According to r²SCAN, the rubidium potassium sodium antimonide RbKNaSb in P-6m2, No. 187 has an E_form of -0.57 eV atom⁻¹.